Computed values

At the r2SCAN meta-GGA level, an O atom (bonded to 1 In and 2 Ga; 3.18 Å from the defect) at an O vacancy (charge +2; the missing O was bonded to 2 In, 1 Ga and 1 Zn; nearest metals Zn at 2.2 Å, In at 2.5 Å, In at 2.6 Å, Ga at 3.0 Å and Ga at 3.3 Å) in low-density non-crystalline InGaZnO₄ (mass density 5.53 g/cm³) (remark: such values missed their lab check; a learned potential made the glass; includes a lasting rearrangement of the glass) shows an electric quadrupole coupling constant C_Q of the O-17 nucleus of 5.97 MHz and a η_Q of 0.86.